Calculated properties

Si substituting for Ga in Nb3GaC2 (P63/mmc) (1 in 8) was studied in HSE06 hybrid DFT, where its density of states within about 0.4 eV of the Fermi level equals 0.215 states/eV per atom.